First-principles data

Calculations on LiPd2Sn in Fm-3m with PET-OMat-S (machine-learned potential) yield a lowest optical phonon at the zone centre (negative if imaginary) of 106.9 cm⁻¹.

With DFT-r2SCAN, we obtain for orthorhombic SrCaZnGa in Amm2 a volume of 28.4 Å³ per atom.